Calculated properties

the gas-phase ligand exchange BCl2CH3 + Al(CH3)3 → BCl(CH3)2 + Al(CH3)2Cl; PBE0-D3(BJ)//ωB97X-D3(BJ) (remark: not checked against measurements); ΔH_rxn at 298 K: -95.8 kJ mol⁻¹
the gas-phase ligand exchange WO2Cl2 + In(CH3)3 → WO2(CH3)Cl + In(CH3)2Cl; ωB97M-V//ωB97X-D3(BJ) (remark: not checked against measurements); ΔH_rxn at 298 K: -46.7 kJ mol⁻¹; reaction Gibbs free energy (T = 100 °C, p = 1 bar): -46.2 kJ mol⁻¹; reaction Gibbs free energy (T = 200 °C, p = 1 bar): -46.5 kJ mol⁻¹; reaction Gibbs free energy (T = 300 °C, p = 1 bar): -46.8 kJ mol⁻¹; reaction Gibbs free energy (T = 400 °C, p = 1 bar): -47.1 kJ mol⁻¹
gas-phase ligand exchange TiH(CH3)Cp2 + SiH4 → TiH2Cp2 + SiH3CH3; r2SCAN-D4//ωB97X-D3(BJ) (remark: not checked against measurements); ΔH_rxn at 298 K: -22.5 kJ mol⁻¹
gas-phase oxidative addition CuCp + HI → CuHCpI; ωB97M-V//ωB97X-D3(BJ) (remark: this method missed its lab check on transition metals' reaction enthalpies; a species has a lower, rearranged form; a species is a high-lying triplet, not what would really form); ΔH_rxn at 298 K: 59.8 kJ mol⁻¹; reaction Gibbs free energy (T = 100 °C, p = 1 bar): 94.3 kJ mol⁻¹; reaction Gibbs free energy (T = 200 °C, p = 1 bar): 104.4 kJ mol⁻¹; reaction Gibbs free energy (T = 300 °C, p = 1 bar): 114.6 kJ mol⁻¹; reaction Gibbs free energy (T = 400 °C, p = 1 bar): 124.7 kJ mol⁻¹
metathesis reaction AlF3 + BBr3 → AlBrF2 + BBr2F in the gas phase; CCSD(T)//ωB97X-D3(BJ) (remark: not checked against measurements); ΔH_rxn at 298 K: -37.4 kJ mol⁻¹
metathesis reaction RhF6 + SiH2I2 → RhF5I + SiH2FI in the gas phase; PBE0-D3(BJ)//ωB97X-D3(BJ) (remark: not checked against measurements; spin-contaminated; a ground state's spin is unsure); ΔH_rxn at 298 K: -195.9 kJ mol⁻¹
gas-phase ligand exchange SiCl(CH3)3 + SiCl(CH3)3 → SiCl2(CH3)2 + Si(CH3)4; r2SCAN-D4//ωB97X-D3(BJ) (remark: not checked against measurements); ΔH_rxn at 298 K: 14.0 kJ mol⁻¹
metathesis reaction Rh(CH2CHCH2)(CO)2 + SiCl(CH3)3 → RhCl(CO)2 + Si(CH2CHCH2)(CH3)3 in the gas phase; ωB97M-V//ωB97X-D3(BJ) (remark: not checked against measurements); ΔH_rxn at 298 K: 137.0 kJ mol⁻¹; reaction Gibbs free energy (T = 100 °C, p = 1 bar): 125.1 kJ mol⁻¹; reaction Gibbs free energy (T = 200 °C, p = 1 bar): 122.4 kJ mol⁻¹; reaction Gibbs free energy (T = 300 °C, p = 1 bar): 119.8 kJ mol⁻¹; reaction Gibbs free energy (T = 400 °C, p = 1 bar): 117.3 kJ mol⁻¹